Simulation summary

Within LAK on r2SCAN geometries, an O atom (bonded to 2 Ga and 1 Zn; 2.72 Å from the defect) at an O vacancy with one H 2.1 Å away (charge +1; as H on metal; the missing O was bonded to 3 Ga; the metals nearest to the vacant site are Ga at 1.9 Å, Ga at 2.2 Å, Ga at 2.4 Å, Zn at 2.6 Å and Zn at 2.7 Å) in amorphous Ga-Zn oxide (Ga:Zn = 1:2) (remark: such values missed their lab check; a learned potential made the glass; the sign means little, as η is near 1) is found to have a quadrupole coupling C_Q of ¹⁷O of 5.06 MHz.
Within ωB97X-D3(BJ), the transition state of the gas-phase oxidative addition Rh(Me-amd)(CO)2 + HBr → RhH(Me-amd)Br(CO)2 (singlet path; Me-amd: N,N'-dimethylacetamidinate) is found to have a Br-H distance (breaking bond) of 1.84 Å, a Br-H Mayer bond order (breaking bond) of 0.34, a Rh-Br distance (forming bond) of 2.70 Å, a Rh-Br Mayer bond order (forming bond) of 0.61, a Rh-H distance (forming bond) of 1.59 Å and a Rh-H Mayer bond order (forming bond) of 0.59.
Al-doped MgZnO2 (Pmc2₁), 6.25% Al_Zn, 1.3×10²¹ cm⁻³ (ordered alloy, periodically repeated neutral dopants, lattice constants fixed at the undoped r2SCAN values, no SOC) was studied in TASK on r2SCAN geometries (remark: not checked against measurements), where its shift of the valence band edge on doping (aligned at the host's cores) equals -0.028 eV, its spectral weight kept by the valence band edge equals 88 %, its share of the valence band edge on Al equals 0.0 %, its shift of the conduction band edge on doping (aligned at the host's cores) equals -0.101 eV, its spectral weight kept by the conduction band edge equals 100 % and its share of the conduction band edge on Al equals 0.9 %.
the polar Pca2₁ phase of Hf0.5Zr0.5O2 with 9.38 cat.% Al and 9.38 cat.% V (fully relaxed, one Hf13Zr13Al3V3O64 special quasirandom structure (SQS), single-domain, x_1 along the long axis and x_3 along P, with P referenced to fluorite) was studied in GGA-PBEsol (remark: not checked against measurements), where its piezoelectric constant e31 equals -1.85 C/m², its piezoelectric constant e32 equals -1.20 C/m², its piezoelectric constant e15 equals -0.43 C/m² and its piezoelectric constant e24 equals 0.60 C/m².
Ge-doped MgZnO2 (Pmc2₁), 12.5% Ge_Mg, 2.6×10²¹ cm⁻³ (ordered alloy, periodically repeated neutral dopants, lattice constants fixed at the undoped r2SCAN values, no SOC) was studied in TASK on r2SCAN geometries (remark: not checked against measurements; the host is distorted throughout the cell; the valence band edge is ill-defined), where its computed mean energy of the lowest impurity band in the gap (above the valence band edge) equals 0.13 eV, its computed bottom of the lowest impurity band in the gap (above the valence band edge) equals 0.00 eV, its computed top of the lowest impurity band in the gap (above the valence band edge) equals 0.29 eV, its filling of the lowest impurity band in the gap equals 100 %, its share on Ge of the lowest impurity band in the gap equals 0.0 % and its share on Ge's neighbors of the lowest impurity band in the gap equals 23 %.
An O atom (bonded to 1 In and 2 Ga; 2.88 Å from the defect) at an O vacancy holding one H (charge -1; as H on metal; the missing O was bonded to 3 Ga; nearest metals Ga at 1.9 Å, Ga at 2.1 Å, Ga at 2.4 Å, Ga at 2.7 Å and Ga at 3.4 Å) in amorphous indium gallium oxide with an atomic In:Ga ratio of 1:2 was studied in LAK on r2SCAN geometries (remark: such values missed their lab check; a learned potential made the glass; it may ionize in a larger cell; metals trap two of the electrons, and in HSE06 such forms are almost never as stable as charge +1), where its quadrupole coupling C_Q of ¹⁷O equals 3.58 MHz.
One impact of a neutral 25 eV O atom on pristine Cu(111) (target at 0 K, bombarded at normal incidence, line of incidence 0.71 and 1.90 Å from two Cu atoms in the top surface plane, depth zero at the highest host atom, negative on the vacuum side) was studied in r2SCAN molecular dynamics (remark: the total energy wasn't well conserved; one trajectory, not a mean), where its kinetic energy of the slab (at 0.5 fs) equals 0.00 eV, its kinetic energy of the slab (at 4.1 fs) equals 0.00 eV, its kinetic energy of the slab (at 7.6 fs) equals 0.01 eV, its kinetic energy of the slab (at 11.3 fs) equals 0.46 eV, its kinetic energy of the slab (at 12.6 fs) equals 2.33 eV and its kinetic energy of the slab (at 16.1 fs) equals 8.09 eV.
the first transition state in the aqueous cleavage of the Si-N bond of SiF3-NHSiH3 (a cluster model of silicon nitride) by F⁻ (6 further explicit waters, etchant at 1 mol/L, associative path; at this point: Si-F forms) was studied in B3LYP-D4/C-PCM, where its Si-N distance (bond to the leaving group) equals 1.661 Å, its magnitude of the imaginary frequency equals 36 cm-1, its Si-F distance (forming bond) equals 3.209 Å and its angle between the forming bond and the bond to the leaving group equals 62 degrees.
a Si dangling bond (backed by three O) with added H near the interface of SiO2 on Si(001) under 1.5% biaxial tension (a-SiO2 side of interface 2, d = 3.6 Å) was studied in HSE (remark: one site in one model; shallow levels aren't counted; a lower structure may be missing), where its stable charge across the gap of Si equals 0.00 e.
The etch step (*N)SiF3 + HF(g) + NH3(g) → *NH + NH3(g) + SiF4(g) (HF breaking the last Si-N back bond, with NH3 as the proton's relay; once the site has reacted with 2 HF) on β-Si3N4(0001) with 6.0 F and 6.0 NH per nm² (1.50 nm² cell) was studied in rev-vdW-DF2//r2SCAN+rVV10 (remark: not checked against measurements), where its co-adsorption energy of both molecules before reaction (negative if bound) equals -1.25 eV, its reaction energy (from the separated reactants to the separated products) equals -0.79 eV, its reaction energy (from the separated reactants to the adsorbed products, before desorption) equals -1.45 eV and its desorption energy of both gaseous products equals 0.66 eV.
A free-standing (100) slab, 0.67 nm thick, of niobium monophosphide (space group I4_1md) (4-atomic-layer slab, ordered O adsorption on the top side at 2.6 × 10¹⁴ atoms/cm², conduction along [010] at 300 K, site-projected within atomic spheres) was studied in r²SCAN (remark: magnetic here, unlike the bulk, perhaps spuriously; functionals differ widely on its moments), where its share of the ballistic conductance (on the adsorbed O) equals 1.0 %, its share of the ballistic conductance (layer 1 from the top, Nb/P) equals 19.3 %, its share of the ballistic conductance (layer 2 from the top, Nb/P) equals 19.9 %, its share of the ballistic conductance (layer 3 from the top, Nb/P) equals 19.9 % and its share of the ballistic conductance (layer 4 from the top, Nb/P) equals 39.9 %.
Within r²SCAN, the Cl-decorated O vacancy close to the interface of Si4O5N2 on Si(001) (a-Si4O5N2 side of interface 1, d = 0.3 Å) (remark: one site in one model; not checked against measurements) is found to have a binding energy (positive if bound) relative to a free Cl atom (Fermi level at the VBM of Si) of 2.22 eV.
Within GGA-PBEsol, the band of the skeletal bend at Hf bonded to Ge and three N (mixed with the skeletal bend at N bonded to two C and Hf; torsion of CH3 bonded to N; one mode per cell) at the reacting site after the step Ge-H* + Hf(NMe2)4 → Ge-Hf(NMe2)3* + HNMe2 on Ge(111), with one H on each top Ge atom (1.2 nm² cell) (remark: the product may have lower forms) is found to have a harmonic wavenumber of 300 cm-1.
An F atom (bonded to 3 Mo of the surface; one of 2 alike) of reacted ClF3 (split into Cl (on Mo) and 3 × F (on Mo)) on Mo(110)-(2×1) with 0.5 ML of O in threefold hollow sites (0.89 nm⁻² coverage) was studied in PBEsol ΔSCF on r2SCAN+rVV10 geometries (remark: not checked against measurements; other products may be lower), where its core-level F 1s binding-energy shift (relative to F bonded to Cl in gaseous ClF3, a mean over 3 such atoms, after adding the adsorbate-free surface's work function) equals -3.40 eV.
Within DD-PBE0, the F dopant at the O site of amorphous In-Zn-O with cation ratio In:Zn = 1:2 (at the oxygen site bound to zinc at 1.96 and 2.03 Å and to indium at 2.06 and 2.46 Å prior to defect formation) (remark: a learned potential made the glass; not checked against measurements; one site in one model) is found to have a Fermi level, counted upwards from the conduction band minimum, at which the ion takes two electrons and parts into a neutral O vacancy and a distant ion (charge +1) of 0.38 eV.
the elementary step Ir(CH2CHCH2)3* → Ir(CH2CHCH2)2(CH2CCH2)* + H* on NH-covered Ir(111) with 5.6 preadsorbed NH per nm² (cell cross-section 1.61 nm^2) was studied in harmonic transition-state theory on RPBE//rev-vdW-DF2 (remark: the layer has a lower arrangement that the search missed; the search may have missed a lower arrangement of the layer; may be too fast, as any rise to the separated fragments isn't counted; the reactant is unbound in this method, so this means little), where its log10 of the forward rate constant in s⁻¹ (200 °C) equals -1.1, its log10 of the forward rate constant in s⁻¹ (300 °C) equals 1.2 and its log10 of the forward rate constant in s⁻¹ (400 °C) equals 2.9.
A Ga atom (bonded to 4 O at 1.84 to 1.91 Å) in amorphous InGaZnO_x (In/Ga/Zn molar ratio 10/1/1) (non-defective cell, melt-quench realization 7) was studied in LAK on r2SCAN geometries (remark: such values missed their lab check; a learned potential made the glass; the sign means little, as η is near 1), where its quadrupole coupling C_Q of ⁷¹Ga equals -12.9 MHz.
Within LAK on r2SCAN geometries, an O atom (bonded to 2 In and 1 Ga at 1.84 to 2.11 Å) in amorphous InGaZnO_x (In/Ga/Zn molar ratio 3/2/1) (non-defective cell, melt-quench realization 5) (remark: such values missed their lab check; a learned potential made the glass) is found to have a quadrupole coupling C_Q of ¹⁷O of 4.81 MHz.
Within optB88-vdW//rev-vdW-DF2, the reaction 19 TaN(s) + Ta(N(CH3)2)5(g) → 4 Ta5N6(s) + 5/2 C(s) + 15/2 CH4(g) (remark: this method missed its lab check, putting depositions too far uphill) is found to have an electronic reaction energy of -8.13 eV, a reaction free energy with each gas at 1 bar (200 °C) of -13.25 eV, a reaction free energy with each gas at 1 bar (300 °C) of -14.15 eV and a reaction free energy with each gas at 1 bar (400 °C) of -15.03 eV.
Within HSE06-D3(BJ)//r2SCAN+rVV10, the etch step (*O)TiF3 + H2O(g) → *OH + TiF3(OH)(g) (H2O breaking the last Ti-O back bond; once the site has reacted with 2 HF; Ti in place of the reacting Si atom; the site also has a dative bond to *OH) on α-cristobalite SiO2(101) with 4.9 single silanols per nm² (1.63 nm² cell) (remark: r2SCAN+rVV10 missed its lab check on barriers; a higher saddle may lie on the way; the saddle covers only a later part of the step) is found to have an activation barrier (from the adsorbed state) of 0.95 eV, a transition-state energy (relative to the separated reactants) of 0.38 eV and an overall barrier (largest rise from any state to a later one, desorption included) of 1.34 eV.
Within r2SCAN on r2SCAN+rVV10 geometries, a surface C atom (bonded to H and 3 C; 0.1 Å above the adsorbate-free surface's top heavy atom) beside reacted EtOH (split into C2H5O (on C) and H (on C)) on bare diamond(100), with symmetric dimers (2×1) (0.99 nm⁻² coverage) (remark: other products may be lower) is found to have a Bader charge of C (ground state) of 0.03 e and a Bader charge of C (with the core hole, counting its charge) of -0.98 e.
An ordered monolayer of the carboxylic acid C12H24O3 (R-COOH → RCOO* + H*, R = 11-hydroxyundecyl, H* on a surface anion) on bare rutile SnO2(110) (molecular coverage 3.11 nm⁻², 2 per periodic cell) was studied in rev-vdW-DF2 (remark: this kind of calculation missed its lab check; sensitive to the slab's thickness; such tilts were far too large), where its mean tilt of the tails from the surface normal equals 58 degrees.
Within r2SCAN on HSE06 geometries, a complex of Si-site vanadium and the Si vacancy in 4H-carborundum (4H polytype, charge -2, spin 1/2, on the hexagonal site of Si and the quasi-cubic site of Si, about C1 symmetry, nucleus: C with 4 Si at 1.88 to 1.91 Å, 2.93 Å from the atom with the most spin) (remark: the ground state is unsure) is found to have a net spin on the atom (in its Voronoi cell) of 0.049 electrons.
Within r²SCAN, an O atom (bonded to 2 Ga and 1 Zn; 3.78 Å from the defect) at an O vacancy (charge +2; the missing O was bonded to 2 Ga and 1 Zn; nearest metals Ga at 2.0 Å, Zn at 2.5 Å, Zn at 3.1 Å, Ga at 3.2 Å and Zn at 3.4 Å) in amorphous InGaZnO_x (In/Ga/Zn molar ratio 1/3/6) (remark: such values missed their lab check; a learned potential made the glass; includes a lasting rearrangement of the glass) is found to have a quadrupole coupling C_Q of ¹⁷O of 3.48 MHz and a field-gradient asymmetry η of 0.69.
Within r²SCAN, an O atom (bonded to 3 In and 1 Zn; 3.08 Å from the defect) at interstitial H (charge -1; as a hydroxyl; nearest metals Zn at 2.3 Å, In at 2.5 Å, Zn at 2.5 Å, Zn at 2.7 Å and In at 3.0 Å) in amorphous In-Zn oxide (In:Zn = 1:1) (remark: such values missed their lab check; a learned potential made the glass; it may ionize in a larger cell; metals trap two of the electrons, and in HSE06 such forms are almost never as stable as charge +1; includes a lasting rearrangement of the glass) is found to have a quadrupole coupling C_Q of ¹⁷O of 1.41 MHz and a field-gradient asymmetry η of 0.64.
Within RPBE ΔSCF on r2SCAN+rVV10 geometries, a surface Co atom (bonded to 7 Si, and to Ti of the adsorbate; 0.5 Å below the adsorbate-free surface's top heavy atom) beside intact adsorbed TiI4 on CoSi2(111) without adsorbates, its outer trilayer consisting of one Co plane between two Si planes (0.91 nm⁻² coverage) (remark: its lab check passed, but had no case like this; partly dissociated, with a bond stretched by over 18%; at best metastable, as a reacted form is lower) is found to have a core-level Co 2p3/2 binding-energy shift (relative to the substrate's own line) of 0.25 eV.
Within LAK on r2SCAN geometries, an O atom (bonded to 1 Ga and 3 Zn; to 1 Ga and 2 Zn without the defect; 2.84 Å from the defect) at interstitial H (charge -1; as H on metal; nearest metals Zn at 1.6 Å, Ga at 2.1 Å, Ga at 2.4 Å, Zn at 3.0 Å and Zn at 3.1 Å) in amorphous gallium zinc oxide with an atomic Ga:Zn ratio of 1:1 (remark: such values missed their lab check; a learned potential made the glass; usually not the lowest form at this charge) is found to have a quadrupole coupling C_Q of ¹⁷O of -2.56 MHz.
Within B2GP-PLYP-D3(BJ)//ωB97X-D3(BJ), heterolytic Sc–iPr cleavage of gas-phase Sc(iPr)Cl2 by electron impact, yielding ScCl2⁻ and the 2-propyl cation with the electron scattered (remark: not checked against measurements) is found to have a thermochemical threshold energy at 0 K of 8.55 eV.
Within LAK on r2SCAN geometries, an O atom (bonded to 2 In and 1 Ga; 1.83 Å from the defect) at interstitial H (charge +1; as a hydroxyl; nearest metals In at 2.5 Å, In at 2.6 Å, Ga at 2.6 Å, In at 3.0 Å and In at 3.3 Å) in amorphous indium gallium oxide with an atomic In:Ga ratio of 2:1 (remark: such values missed their lab check; a learned potential made the glass) is found to have a quadrupole coupling C_Q of ¹⁷O of -2.95 MHz.
Within ωB97X-D3(BJ), the product complex of the gas-phase ligand exchange MoCp2Cl2 + Al(CH3)3 → Mo(CH3)Cp2Cl + Al(CH3)2Cl (S = 0) (remark: spin-contaminated) is found to have a Mo-Cl distance (bond that the reaction breaks) of 4.10 Å, a Mo-Cl Mayer bond order (bond that the reaction breaks) of 0.02, a Al-C distance (bond that the reaction breaks) of 5.22 Å, a Al-C Mayer bond order (bond that the reaction breaks) of 0.00, a Mo-C distance (bond that the reaction forms) of 2.21 Å and a Mo-C Mayer bond order (bond that the reaction forms) of 1.04.
A Ga atom (bonded to 4 O at 1.86 to 1.92 Å) in amorphous-phase Ga2O3 (non-defective cell, melt-quench realization 7) was studied in LAK on r2SCAN geometries (remark: such values missed their lab check; a learned potential made the glass), where its quadrupole coupling C_Q of ⁷¹Ga equals 14.0 MHz.
A Zn atom (bonded to 4 O; 3.83 Å from the defect) at interstitial H (charge +1; as a hydroxyl; nearest metals Zn at 2.5 Å, Ga at 2.5 Å, Zn at 2.5 Å, In at 2.7 Å and In at 2.7 Å) in amorphous InGaZnO_x (In/Ga/Zn molar ratio 2/1/2) was studied in r²SCAN (remark: such values missed their lab check; a learned potential made the glass; includes a lasting rearrangement of the glass), where its quadrupole coupling C_Q of ⁶⁷Zn equals -20.1 MHz and its field-gradient asymmetry η equals 0.79.